First-principles data

| compound | symmetry | theory | volume [Å^3/atom] |
|---|---|---|---|
| La₂Fe₂AlSiC | Cm, monoclinic | HISS | 18.0 |